Computed values

the gas-phase reaction MoCp(CO)2(NO) → Mo(CO)2(NO) + Cp was studied in a collision-limit estimate on CCSD(T)//PBE0-D3(BJ) with Lindemann falloff (remark: not checked against measurements; a large T1 diagnostic; the program warned about an electronic state), where its log10 of an upper bound on the rate constant in s⁻¹ (300 °C, in 100 Pa of N2) equals -26.2.

the gas-phase reaction CH3CH2NCH2 → C2H5 + CH2N was studied in a collision-limit estimate on r2SCAN-D4//PBE0-D3(BJ) with Lindemann falloff (remark: not checked against measurements), where its log10 of an upper bound on the rate constant in s⁻¹ (300 °C, in 100 Pa of N2) equals -6.3.